DFT-r2SCAN predicts that GdCuAl3 (space group I4mm) (remark: metallic, and in good metals electrons carry most of the heat) has a B/G of 1.68, a longitudinal speed of sound of 5.50 km s⁻¹, a transverse elastic wave velocity v_t of 3.17 km s⁻¹, an average sound speed v_avg of 3.52 km s⁻¹, a Debye temperature (Θ_D) of 398 K and a lower limit of lattice thermal conductivity of 0.95 W/m·K.